| Compound | Functional | Remark | Shortest Mo-N distance (centre to ligand) [Å] | Longest Mo-N distance (centre to ligand) [Å] | Intrinsic atomic orbital charge on the central Mo [e] | Bader charge on the central Mo [e] |
|---|---|---|---|---|---|---|
| gaseous Mo(NtBu)2(NEtMe)2 | PBE0-D3(BJ) | - | 1.739 | 1.959 | 1.40 | 2.31 |
| gaseous Mo(NEt2)6 | PBE0-D3(BJ) | a species has a lower, rearranged form | 2.036 | 2.051 | 1.50 | 2.43 |